Al1 Bi1 Cu6 [P-6m2, No. 187] / DFT (r2SCAN) / V/N 13.9 Å³/atom
N3 Nb1 Ta2 [P-62m, No. 189] / DFT-PBE / V/N 11.6 Å³/atom